Formula & Space group & System & Method & Remark & Result \\
\hline
NbFe2Te3 & P21/m & sheet, 2 layers & rVV10 & - & cleavage energy 0.5 J/m² \\
AuInTe2 & Pccm & sheet, 1 layer & rVV10 & - & electron affinity 4.1 eV \\
Sn3Ge3Se2Te4 & P1 & Sb substituting for Ge (site 3 of 3), 1 in 6 & PET-OMAD-S (machine-learned potential) & doubtful: it includes the strain energy of another functional's geometry & substitution energy 0.3 eV \\
wolframite-type gallium tantalate & - & (010) surface plane, slab thickness = 16.7 Å & DFT-PBEsol & - & ionization potential 7.6 eV \\